First-principles data

With DFT-r2SCAN, we obtain for the (001) surface of TaNi3 [Pmmn] (9.0 Å film) a work function φ of 4.42 eV. Calculations on the (11-20) surface of NiHI [P63/mmc] (11.1 Å film) with vdW-DF yield a work function φ of 5.16 eV. Calculations on the (0001) surface of TaGe2 [P6222] (11.2 Å film) with DFT-r2SCAN yield a work function φ of 4.37 eV. With DFT (LDA), we obtain for a (110) surface slab of intermetallic TiAu (about 7 Å thick, with palladium in place of the outermost gold) (remark: doubtful) a work function φ of 3.87 eV. Calculations on face-centered cubic gold(111) surface (film 7.1 angstroms in thickness) with PBE+D4 yield a work function φ of 5.21 eV. Experimentally, the (111) surface of Au (Fm-3m) has a work function of 5.3 eV (single crystal, (111) face). Calculations on the point defect V_{S}^{×} in a sheet of zirconium disulfide (simulation box of 36 atoms) with DFT-PBEsol yield a work function φ of 5.13 eV. With DFT-PBE, we obtain for the (110) surface of yttrium indium nitride (YInN2) [P4/mmm, tetragonal] (film 4.8 angstroms in thickness) a work function φ of 3.56 eV. With DFT (LDA), we obtain for the (010) surface of iridium platinum germanide (IrPtGe2) [Pmc21, orthorhombic] (film 18.8 angstroms in thickness) a work function φ of 5.10 eV.